Calculated properties

At the scalar-relativistic PBE0 level, a pair of neutral Ca and Pb atoms in vacuum (zero of energy at infinitely separated atoms, lowest electronic state obtained) (remark: not checked against measurements) shows a potential energy of interaction with the atoms 0.3 Å apart of 9343.2 eV, a potential energy of interaction with the atoms 0.35 Å apart of 6289.3 eV, a potential energy of interaction with the atoms 0.4 Å apart of 4342.2 eV, a potential energy of interaction with the atoms 0.45 Å apart of 3079.5 eV, a potential energy of interaction with the atoms 0.5 Å apart of 2249.9 eV and a potential energy of interaction with the atoms 0.6 Å apart of 1281.0 eV. At the scalar-relativistic LDA level, an isolated pair of neutral Pd and Ag atoms (lowest electronic state found, relative to the separate atoms) (remark: not checked against measurements) shows a potential energy of interaction with the atoms 0.8 Å apart of 580.3 eV, a potential energy of interaction with the atoms 0.9 Å apart of 353.0 eV, a potential energy of interaction with the atoms 1 Å apart of 224.6 eV, a potential energy of interaction with the atoms 1.1 Å apart of 144.6 eV, a potential energy of interaction with the atoms 1.2 Å apart of 93.48 eV and a potential energy of interaction with the atoms 1.3 Å apart of 59.66 eV. At the scalar-relativistic CCSD(T) level, a pair of neutral Sn and Bi atoms in vacuum (zero of energy at infinitely separated atoms, lowest electronic state obtained) (remark: not checked against measurements) shows a potential energy of interaction with the atoms 0.9 Å apart of 581.8 eV, a potential energy of interaction with the atoms 1 Å apart of 369.5 eV and a potential energy of interaction with the atoms 1.1 Å apart of 235.7 eV. At the scalar-relativistic r²SCAN level, a pair of neutral Zn and Ir atoms in vacuum (zero of energy at infinitely separated atoms, lowest electronic state obtained) (remark: not checked against measurements; lacks spin-orbit coupling, which matters here) shows a potential energy of interaction with the atoms 1 Å apart of 167.4 eV, a potential energy of interaction with the atoms 1.1 Å apart of 104.2 eV, a potential energy of interaction with the atoms 1.2 Å apart of 65.40 eV, a potential energy of interaction with the atoms 1.3 Å apart of 41.25 eV, a potential energy of interaction with the atoms 1.4 Å apart of 25.93 eV and a potential energy of interaction with the atoms 1.5 Å apart of 16.08 eV. At the scalar-relativistic CCSD(T) level, a pair of neutral He and Nb atoms in vacuum (zero of energy at infinitely separated atoms, lowest electronic state obtained) (remark: not checked against measurements) shows a potential energy of interaction with the atoms 0.07 Å apart of 9746.8 eV, a potential energy of interaction with the atoms 0.1 Å apart of 5696.1 eV, a potential energy of interaction with the atoms 0.125 Å apart of 3946.1 eV, a potential energy of interaction with the atoms 0.15 Å apart of 2859.2 eV, a potential energy of interaction with the atoms 0.2 Å apart of 1661.6 eV and a potential energy of interaction with the atoms 0.25 Å apart of 1074.0 eV. According to scalar-relativistic r²SCAN, a pair of neutral Ti and Os atoms in vacuum (zero of energy at infinitely separated atoms, lowest electronic state obtained) (remark: not checked against measurements; r2SCAN's free Ti atom has a configuration that isn't the lowest in CCSD(T); lacks spin-orbit coupling, which matters here) has a potential energy of interaction with the atoms 1 Å apart of 126.3 eV, a potential energy of interaction with the atoms 1.1 Å apart of 73.04 eV, a potential energy of interaction with the atoms 1.2 Å apart of 40.59 eV, a potential energy of interaction with the atoms 1.3 Å apart of 20.71 eV, a potential energy of interaction with the atoms 1.4 Å apart of 8.740 eV and a potential energy of interaction with the atoms 1.5 Å apart of 1.754 eV. According to scalar-relativistic LDA, a pair of neutral S and Ca atoms in vacuum (zero of energy at infinitely separated atoms, lowest electronic state obtained) (remark: not checked against measurements) has a potential energy of interaction with the atoms 1 Å apart of 77.58 eV, a potential energy of interaction with the atoms 1.1 Å apart of 48.68 eV, a potential energy of interaction with the atoms 1.2 Å apart of 31.10 eV, a potential energy of interaction with the atoms 1.3 Å apart of 20.50 eV, a potential energy of interaction with the atoms 1.4 Å apart of 13.29 eV and a potential energy of interaction with the atoms 1.5 Å apart of 7.906 eV. According to scalar-relativistic LDA, a pair of neutral Xe and Lu atoms in vacuum (zero of energy at infinitely separated atoms, lowest electronic state obtained) (remark: not checked against measurements) has a potential energy of interaction with the atoms 1.5 Å apart of 44.10 eV, a potential energy of interaction with the atoms 1.6 Å apart of 30.74 eV, a potential energy of interaction with the atoms 1.8 Å apart of 15.12 eV, a potential energy of interaction with the atoms 2 Å apart of 7.462 eV, a potential energy of interaction with the atoms 2.2 Å apart of 3.566 eV and a potential energy of interaction with the atoms 2.4 Å apart of 1.641 eV. According to scalar-relativistic CCSD(T), a pair of neutral K and Cd atoms in vacuum (zero of energy at infinitely separated atoms, lowest electronic state obtained) (remark: not checked against measurements) has a potential energy of interaction with the atoms 0.3 Å apart of 6362.4 eV, a potential energy of interaction with the atoms 0.35 Å apart of 4304.3 eV, a potential energy of interaction with the atoms 0.4 Å apart of 3016.2 eV, a potential energy of interaction with the atoms 0.45 Å apart of 2186.1 eV, a potential energy of interaction with the atoms 0.5 Å apart of 1627.2 eV and a potential energy of interaction with the atoms 0.6 Å apart of 956.4 eV. According to scalar-relativistic Hartree-Fock, a pair of neutral Mg and Lu atoms in vacuum (zero of energy at infinitely separated atoms, lowest electronic state obtained) (remark: not checked against measurements) has a potential energy of interaction with the atoms 1.2 Å apart of 50.93 eV, a potential energy of interaction with the atoms 1.3 Å apart of 35.44 eV, a potential energy of interaction with the atoms 1.4 Å apart of 24.86 eV, a potential energy of interaction with the atoms 1.5 Å apart of 17.82 eV, a potential energy of interaction with the atoms 1.6 Å apart of 13.03 eV and a potential energy of interaction with the atoms 1.8 Å apart of 7.321 eV. At the scalar-relativistic PBE0 level, a pair of neutral Ni and Hf atoms in vacuum (zero of energy at infinitely separated atoms, lowest electronic state obtained) (remark: not checked against measurements) shows a potential energy of interaction with the atoms 0.7 Å apart of 696.1 eV, a potential energy of interaction with the atoms 0.8 Å apart of 384.8 eV and a potential energy of interaction with the atoms 0.9 Å apart of 220.4 eV. According to scalar-relativistic CCSD(T), a pair of neutral N and Tc atoms in vacuum (zero of energy at infinitely separated atoms, lowest electronic state obtained) (remark: not checked against measurements) has a potential energy of interaction with the atoms 0.3 Å apart of 2413.5 eV, a potential energy of interaction with the atoms 0.35 Å apart of 1637.2 eV, a potential energy of interaction with the atoms 0.4 Å apart of 1150.2 eV, a potential energy of interaction with the atoms 0.45 Å apart of 833.9 eV, a potential energy of interaction with the atoms 0.5 Å apart of 619.0 eV and a potential energy of interaction with the atoms 0.6 Å apart of 350.7 eV. According to scalar-relativistic PBE0, a pair of neutral Zr and Xe atoms in vacuum (zero of energy at infinitely separated atoms, lowest electronic state obtained) (remark: not checked against measurements) has a potential energy of interaction with the atoms 0.8 Å apart of 633.2 eV, a potential energy of interaction with the atoms 0.9 Å apart of 408.1 eV, a potential energy of interaction with the atoms 1 Å apart of 274.5 eV, a potential energy of interaction with the atoms 1.1 Å apart of 188.7 eV, a potential energy of interaction with the atoms 1.2 Å apart of 131.0 eV and a potential energy of interaction with the atoms 1.3 Å apart of 92.39 eV. According to scalar-relativistic MP2, an isolated pair of neutral Ru and W atoms (lowest electronic state found, relative to the separate atoms) (remark: not checked against measurements; lacks spin-orbit coupling, which matters here; less sure, as one determinant describes the pair poorly) has a potential energy of interaction with the atoms 1.1 Å apart of 127.1 eV. At the scalar-relativistic MP2 level, a pair of neutral Br and Cd atoms in vacuum (zero of energy at infinitely separated atoms, lowest electronic state obtained) (remark: not checked against measurements) shows a potential energy of interaction with the atoms 1.6 Å apart of 13.15 eV, a potential energy of interaction with the atoms 1.8 Å apart of 4.363 eV, a potential energy of interaction with the atoms 2 Å apart of 0.487 eV, a potential energy of interaction with the atoms 2.2 Å apart of -1.057 eV and a potential energy of interaction with the atoms 2.4 Å apart of -1.494 eV. According to scalar-relativistic MP2, an isolated pair of neutral Cu and Mo atoms (lowest electronic state found, relative to the separate atoms) (remark: not checked against measurements) has a potential energy of interaction with the atoms 0.7 Å apart of 560.4 eV, a potential energy of interaction with the atoms 0.8 Å apart of 320.9 eV, a potential energy of interaction with the atoms 0.9 Å apart of 192.7 eV, a potential energy of interaction with the atoms 1.4 Å apart of 18.30 eV, a potential energy of interaction with the atoms 1.8 Å apart of 2.137 eV and a potential energy of interaction with the atoms 2 Å apart of -0.074 eV.